{"compound": "F⁺ ejection from gaseous CF₃CH=CF₂ under electron impact (products: CF₃CHCF + F⁺ + 2 e⁻)", "system": "parent molecule: 1,1,3,3,3-pentafluoropropene", "method": "B2GP-PLYP-D3(BJ)//ωB97X-D3(BJ)", "remark": "this method's mean absolute error is over its lab check's limit", "thermodynamic threshold (T = 0 K) [eV]": 22.78}